compound & case & functional & remark & distance from Co to its nearest atom [Å] \\
\hline
single Co impurity atom in fluorosilicate glass (FSG) (SiOF) with 7% F & charge state +1, averaged over the lowest-energy site in each cell & DFT-r2SCAN & this method missed its lab check; the glass is a bond-switching model & 2.06 \\